Formula & System & Functional & Remark & Result \\
\hline
an isolated pair of neutral Ar and Co atoms & lowest electronic state found, relative to the separate atoms & scalar-relativistic r2SCAN & not checked against measurements; r2SCAN's free Co atom has a configuration that isn't the lowest in CCSD(T) & energy relative to the separated atoms at R = 1.4 Å 11.47 eV; energy relative to the separated atoms at R = 1.5 Å 7.322 eV; energy relative to the separated atoms at R = 1.6 Å 4.710 eV; energy relative to the separated atoms at R = 1.8 Å 2.044 eV; energy relative to the separated atoms at R = 2 Å 0.829 eV; energy relative to the separated atoms at R = 2.2 Å 0.323 eV \\
Mn + Cs system (two neutral atoms in free space) & lowest state found, referenced to the free atoms & scalar-relativistic CCSD(T) & not checked against measurements & energy relative to the separated atoms at R = 0.9 Å 263.3 eV; energy relative to the separated atoms at R = 1 Å 165.9 eV; energy relative to the separated atoms at R = 1.1 Å 108.1 eV; energy relative to the separated atoms at R = 1.2 Å 72.92 eV; energy relative to the separated atoms at R = 1.3 Å 49.06 eV; energy relative to the separated atoms at R = 1.4 Å 33.11 eV \\
Ba + Bi system (two neutral atoms in free space) & lowest state found, referenced to the free atoms & scalar-relativistic MP2 & not checked against measurements & energy relative to the separated atoms at R = 0.45 Å 6808.3 eV; energy relative to the separated atoms at R = 0.5 Å 4962.3 eV; energy relative to the separated atoms at R = 0.6 Å 2753.6 eV; energy relative to the separated atoms at R = 0.7 Å 1610.2 eV; energy relative to the separated atoms at R = 0.8 Å 996.4 eV; energy relative to the separated atoms at R = 0.9 Å 631.9 eV \\
Be + Mo system (two neutral atoms in free space) & lowest state found, referenced to the free atoms & scalar-relativistic CCSD(T) & not checked against measurements & energy relative to the separated atoms at R = 0.8 Å 84.16 eV; energy relative to the separated atoms at R = 0.9 Å 51.95 eV; energy relative to the separated atoms at R = 1 Å 32.29 eV; energy relative to the separated atoms at R = 1.1 Å 20.55 eV; energy relative to the separated atoms at R = 1.2 Å 13.65 eV; energy relative to the separated atoms at R = 1.3 Å 9.356 eV \\
Ga + Ba system (two neutral atoms in free space) & lowest state found, referenced to the free atoms & scalar-relativistic r2SCAN & not checked against measurements & energy relative to the separated atoms at R = 2.2 Å 1.288 eV; energy relative to the separated atoms at R = 2.4 Å -0.211 eV; energy relative to the separated atoms at R = 2.6 Å -1.003 eV \\
Os + Bi system (two neutral atoms in free space) & lowest state found, referenced to the free atoms & scalar-relativistic PBE0 & not checked against measurements & energy relative to the separated atoms at R = 0.45 Å 8206.5 eV; energy relative to the separated atoms at R = 0.5 Å 5699.3 eV; energy relative to the separated atoms at R = 0.6 Å 2978.3 eV; energy relative to the separated atoms at R = 0.7 Å 1674.4 eV; energy relative to the separated atoms at R = 0.8 Å 983.4 eV; energy relative to the separated atoms at R = 0.9 Å 598.7 eV \\
Mn + Lu system (two neutral atoms in free space) & lowest state found, referenced to the free atoms & scalar-relativistic CCSD(T) & not checked against measurements & energy relative to the separated atoms at R = 1.1 Å 72.07 eV; energy relative to the separated atoms at R = 1.2 Å 43.82 eV; energy relative to the separated atoms at R = 1.3 Å 26.79 eV; energy relative to the separated atoms at R = 1.4 Å 16.62 eV; energy relative to the separated atoms at R = 1.5 Å 10.78 eV; energy relative to the separated atoms at R = 2 Å 1.517 eV \\
an isolated pair of neutral Cr and Kr atoms & lowest electronic state found, relative to the separate atoms & scalar-relativistic CCSD(T) & not checked against measurements & energy relative to the separated atoms at R = 0.4 Å 2789.8 eV; energy relative to the separated atoms at R = 0.45 Å 1965.8 eV; energy relative to the separated atoms at R = 0.5 Å 1434.4 eV; energy relative to the separated atoms at R = 0.6 Å 825.8 eV; energy relative to the separated atoms at R = 0.7 Å 500.9 eV; energy relative to the separated atoms at R = 0.8 Å 309.1 eV \\
an isolated pair of neutral K and Cd atoms & lowest electronic state found, relative to the separate atoms & scalar-relativistic r2SCAN & not checked against measurements & energy relative to the separated atoms at R = 2 Å 4.657 eV; energy relative to the separated atoms at R = 2.2 Å 2.730 eV; energy relative to the separated atoms at R = 2.4 Å 1.588 eV; energy relative to the separated atoms at R = 2.6 Å 0.851 eV; energy relative to the separated atoms at R = 2.8 Å 0.403 eV; energy relative to the separated atoms at R = 3 Å 0.134 eV \\
V + Ru system (two neutral atoms in free space) & lowest state found, referenced to the free atoms & scalar-relativistic CCSD(T) & not checked against measurements & energy relative to the separated atoms at R = 1.3 Å 14.83 eV \\
an isolated pair of neutral Rb and Pt atoms & lowest electronic state found, relative to the separate atoms & scalar-relativistic Hartree-Fock & not checked against measurements & energy relative to the separated atoms at R = 0.35 Å 9816.5 eV; energy relative to the separated atoms at R = 0.4 Å 6767.7 eV; energy relative to the separated atoms at R = 0.45 Å 4768.0 eV; energy relative to the separated atoms at R = 0.5 Å 3382.8 eV; energy relative to the separated atoms at R = 0.6 Å 1801.3 eV; energy relative to the separated atoms at R = 0.7 Å 1042.4 eV \\
Sb + Os system (two neutral atoms in free space) & lowest state found, referenced to the free atoms & scalar-relativistic r2SCAN & not checked against measurements & energy relative to the separated atoms at R = 0.9 Å 479.4 eV; energy relative to the separated atoms at R = 1 Å 304.0 eV \\
Nb + Bi system (two neutral atoms in free space) & lowest state found, referenced to the free atoms & scalar-relativistic MP2 & not checked against measurements; lacks spin-orbit coupling, which matters here & energy relative to the separated atoms at R = 1.1 Å 197.1 eV; energy relative to the separated atoms at R = 1.2 Å 132.1 eV; energy relative to the separated atoms at R = 1.3 Å 89.42 eV; energy relative to the separated atoms at R = 1.4 Å 60.50 eV; energy relative to the separated atoms at R = 1.6 Å 26.56 eV; energy relative to the separated atoms at R = 1.8 Å 10.32 eV \\
B + Sr system (two neutral atoms in free space) & lowest state found, referenced to the free atoms & scalar-relativistic CCSD(T) & not checked against measurements & energy relative to the separated atoms at R = 0.125 Å 8975.1 eV; energy relative to the separated atoms at R = 0.15 Å 6476.9 eV; energy relative to the separated atoms at R = 0.2 Å 3746.7 eV; energy relative to the separated atoms at R = 0.25 Å 2419.9 eV; energy relative to the separated atoms at R = 0.3 Å 1667.3 eV; energy relative to the separated atoms at R = 0.35 Å 1165.7 eV \\
Mn + Tc system (two neutral atoms in free space) & lowest state found, referenced to the free atoms & scalar-relativistic r2SCAN & not checked against measurements & energy relative to the separated atoms at R = 0.25 Å 10927.7 eV; energy relative to the separated atoms at R = 0.3 Å 7118.9 eV; energy relative to the separated atoms at R = 0.35 Å 4754.8 eV; energy relative to the separated atoms at R = 0.4 Å 3314.7 eV; energy relative to the separated atoms at R = 0.45 Å 2373.2 eV; energy relative to the separated atoms at R = 0.5 Å 1737.0 eV \\
Tl + Pb system (two neutral atoms in free space) & lowest state found, referenced to the free atoms & scalar-relativistic Hartree-Fock & not checked against measurements; lacks spin-orbit coupling, which matters here & energy relative to the separated atoms at R = 1.2 Å 184.5 eV; energy relative to the separated atoms at R = 1.3 Å 121.3 eV; energy relative to the separated atoms at R = 1.4 Å 79.62 eV; energy relative to the separated atoms at R = 1.5 Å 52.60 eV; energy relative to the separated atoms at R = 1.6 Å 34.94 eV; energy relative to the separated atoms at R = 1.8 Å 15.62 eV \\